First-principles data

Within HSE06, an O vacancy with added 2 F near the interface of amorphous SiO2 on amorphous InGaZnO4 (model 2) (1.3 Å into the amorphous InGaZnO4 from interface 2) (remark: one site in one model; a lower structure may be missing; not checked against measurements) is found to have a binding energy (positive if bound) relative to 2 separate atoms of interstitial F 7.0 Å into the amorphous InGaZnO4 (Fermi level at the VBM of amorphous InGaZnO4) of -3.66 eV, a binding energy (positive if bound) relative to 2 separate atoms of interstitial F 7.0 Å into the amorphous InGaZnO4 (Fermi level at mid-gap of amorphous InGaZnO4) of 2.50 eV and a binding energy (positive if bound) relative to 2 separate atoms of interstitial F 7.0 Å into the amorphous InGaZnO4 (Fermi level at the CBM of amorphous InGaZnO4) of 2.50 eV.